HfN₆Y₅ (C2/m); r2SCAN+rVV10; ΔHf -2.06 eV per atom
O₅Pb₂W (C2/m); DD-RSH-CAM with spin-orbit coupling; calculated bandgap difference (lowest direct − fundamental, DD-RSH-CAM) 0.39 eV
CuNdS₃Sr (Pnma); DD-r2SCANH (remark: 4f levels left out); smallest vertical gap relative to the band gap Eg, both from DD-r2SCANH 0.00 eV
Nd₄O₉Sr₃ (Cc); a search for surface states (r2SCAN) (remark: 4f levels left out); calculated energy depth to which empty surface states extend into the bandgap 1.88 eV; calculated extent of occupied surface states into the band gap 0.35 eV; calculated portion of the bandgap spanned by surface states 2.23 eV